Calculated properties

When GeSb₃Se₆ (space group No. 146) (start: PBEsol) is calculated with G0W0@PBEsol, the quasiparticle residue ZF at the Fermi surface in G₀W₀ starting from PBEsol is 0.657, the band narrowing at EF from PBEsol to G0W0 is -16 % and the occupied bandwidth from G₀W₀ on top of PBEsol is 4.96 eV.
We ran G0W0@PBEsol on InSn₂S₄ (space group No. 65) (start: PBEsol) and found that its quasiparticle residue ZF at the Fermi surface in G₀W₀ starting from PBEsol is 0.701, its band narrowing at EF from PBEsol to G0W0 is -15 % and its occupied bandwidth from G₀W₀ on top of PBEsol is 8.83 eV.
We ran G0W0@PBEsol on Na₂N₂F (space group No. 166) (start: PBEsol) and found that its quasiparticle residue ZF at the Fermi surface in G₀W₀ starting from PBEsol is 0.474, its band narrowing at EF from PBEsol to G0W0 is 10 % and its occupied bandwidth from G₀W₀ on top of PBEsol is 0.53 eV.
We ran G0W0@PBEsol on Bi4InSe7 (space group P-3m1) (start: PBEsol) and found that its quasiparticle residue ZF at the Fermi surface in G₀W₀ starting from PBEsol is 0.718, its band narrowing at EF from PBEsol to G0W0 is -19 % and its occupied bandwidth from G₀W₀ on top of PBEsol is 6.49 eV.